formula, symmetry, theory, remark, magnetization M [μB per atom]
CsPaTe3, No. 221, HSEsol, -, 0.00
ZnTi2GeS6, P-1, r²SCAN+rVV10, -, 0.00
NiCu6Sn, No. 12, r2SCAN, -, 0.00
MnRhBi3, Cmmm, r²SCAN+rVV10, -, 0.00
BiOS, No. 11, r²SCAN+rVV10, -, 0.00
ZrSnW2N6, No. 1, r²SCAN+rVV10, -, 0.00
TiTaCr, No. 156, r2SCAN, -, 0.00
Mn2Ti7Nb2N9, No. 139, r2SCAN, -, 0.00
MoO3 (molybdenum trioxide), No. 197, r²SCAN+U, -, 0.00
CrMoO5, No. 2, r²SCAN+rVV10, -, 0.00
BiVO4 (bismuth vanadate), No. 5, r2SCAN, -, 0.00
Cs3Cu2O5, No. 63, r²SCAN+U, -, 0.00
CoPd4B, No. 12, r2SCAN, -, 0.00
MgFe2Si4O12, No. 2, r²SCAN+U+rVV10, -, 0.00
Ti4Cr2AlC5, No. 194, PBEsol, the magnetic order is undecided, 0.00
Mg3Hf5B8, No. 187, r2SCAN, -, 0.00
Bi2IrO6, No. 146, r2SCAN, -, 0.00
pyrite-type platinum pernitride, -, r2SCAN, -, 0.00
Zr3Nb2Ge3, Cmcm, r2SCAN, -, 0.00
Na2MnFe2(PO4)3, No. 15, r²SCAN+U, -, 0.00
aragonite-type strontium carbonate, -, r2SCAN, -, 0.00
Ge2MoS7, No. 12, r²SCAN+rVV10, -, 0.00
PI3 (phosphorus triiodide), No. 173, r2SCAN, -, 0.00
Li3MnAl3O7, No. 166, r²SCAN+U, -, 0.00
ZrNb2O7, No. 13, r²SCAN+rVV10, -, 0.00
Ni3Pd3Si2B, No. 189, r2SCAN, -, 0.00
Mn3Ru, P4/mmm, r2SCAN, -, 1.03
MgVSiO4, No. 63, r2SCAN, -, 0.00
MgV2S3, No. 167, r2SCAN, -, 0.00
YScZrO5, P4mm, r2SCAN, -, 0.00
FeNi2Au, P-1, r2SCAN, the magnetic order is undecided, 1.12
Sc2Au3P4, No. 123, r²SCAN+rVV10, -, 0.00